DFT-r2SCAN predicts that orthorhombic K$_2$SbNbO$_6$ in #25 (ε$_{biax}$ = -3% in the (100) plane) has an electron effective mass of 0.28 mₑ. DFT-PBEsol predicts that KCuAgI3 in Pmm2 has a K$_0$ of 26 GPa. r2SCAN+rVV10 gives hexagonal Au$_4$In in #187 a mean atomic volume of 18.3 Å³/atom. HSE06@PBE gives rhombohedral K$_3$CO$_3$F in #167 (ε$_{biax}$ = +2% in the (10-10) plane) a calculated band gap E$_g$ of 5.52 eV. DFT-r2SCAN gives tetragonal TaNiAl$_2$ in #139 (remark: without LO-TO splitting) a highest phonon wavenumber at q = 0 (without LO–TO splitting) of 329 1/cm. DFT-r2SCAN predicts that HgGeO3 in #155 has a calculated band gap E$_g$ of 0.00 eV. DFT-PBE predicts that a sheet of MgBeCl4 has a CBM depth below vacuum of 2.09 eV. MACE-MPA-0 (machine-learned potential) predicts that rhombohedral Hf$_5$CO$_4$ in #166 has a second-order elastic constant C$_{44}$ of 89.63 GPa, a Poisson's ratio (Hill) of 0.345, a longitudinal wave velocity of the polycrystalline aggregate of 5.204 km/s, an isotropic aggregate V$_S$ of 2.533 km/s and a Debye temperature Θ$_D$ from the average sound velocity of 372.0 K. DFT-PBE predicts that pyrite-type zinc diselenide in #205 has a ΔH$_f$ of -0.32 eV per atom. MACE-MPA-0 (machine-learned potential) predicts that tetragonal HfTa$_3$Se$_8$ in #121 has a lowest Γ-point phonon frequency excluding acoustic modes (imaginary reported as negative) of -31.35 1/cm. DFT-PBE gives AgCu7O4 in R-3m a mean atomic volume of 14.1 Å³/atom. DFT-PBEsol gives HgGaAlO4 in R3m a unit cell dimension a of 3.138 Å, a c of 28.07 Å, a density ρ of 7.519 g/cm3, a mean distance to the closest neighbouring atom of 1.957 Å, a shortest Al–neighbor distance in the first coordination shell of 1.976 Å and a maximum first-shell bond length around aluminum of 2.063 Å. DFT (LDA) gives a free-standing 2D crystal of HfPtSe$_3$Te (biaxial strain ε$_∥$ = -0.8%) (remark: doubtful) a vacuum work function of 4.63 eV. SCAN predicts that LiCl in P63mc (-2.4% biaxial strain in the (0001) plane) has a ΔE vs. the undeformed cell of 3.782 meV atom⁻¹ and a direction-averaged in-plane stress σ$_{ip}$ (positive for tension) of -1.109 GPa. DFT-HSE06 gives tetragonal Pb$_2$TiHfO$_6$ in #107 a calculated band gap E$_g$ of 3.79 eV. DFT-PBE predicts that SnNiPF in P4/mmm (at 8 GPa) has a dilatation ΔV/V of -9.994 %.